PBEsol predicts that AgInSTe (Cc) has a frequency of the lowest Γ-point optical mode (negative values denote imaginary frequencies) of 30.94 cm^-1.
WC gives MgLi2SnTe4 (I-4) (at 1 GPa) a cell volume per atom of 32 Å3/atom.
HSE06 predicts that NaICl₆ (R3̄) has a calculated direct band gap of 3.438 eV, a polycrystalline shear modulus in the Voigt-Reuss-Hill approximation of 4.54 GPa, a Young's modulus E in the Hill approximation of 11.57 GPa, a stiffness matrix element C11 of 13.46 GPa, a stiffness matrix element C12 of 3.89 GPa and a stiffness matrix element C13 of 6.17 GPa.
WC predicts that Mg₂La₂Pd (I4/mmm) has an average DOS within approximately ±0.2 eV of the Fermi level of 0.929 states/eV per atom.